Calculated properties

GFN1-xTB (tight binding) gives CoNi3Si8 (space group #166) (applied [1-100]–[11-20] shear of +2.25%) an energy relative to the unstrained cell of 0.602 meV/atom and a shear stress of 0.583 GPa.